Computed values

Compound & Symmetry & Theory & ΔH$_{f}$ [eV atom⁻¹] \\
\hline
Nb$_{3}$Ru$_{4}$Al & R$\bar{3}$m & HSE06 hybrid DFT & -0.61 \\